We ran DFT-PBE on a (11-20)-oriented surface of TiWCP (space group R3m) (film 9.4 angstroms in thickness) and found that its density of states within about 0.2 eV of the Fermi energy is 0.628 states/eV per atom.

We ran HSE06@PBE on InGaO3 (space group R-3) and found that its computed electronic band gap is 3.35 eV. Experimentally, InGaO3 (β-Ga2O3 type, C2/m) has a band gap of 3.3 eV (approximate).